Q: What does r2SCAN meta-GGA give for Sc2AlB5N8 (space group Cm) (remark: doubtful: the cell and its end members may not have kept one structure)?
A: The energy of mixing from Al3B5N8 and Sc3B5N8 in the Cm structure is 50.90 meV/atom.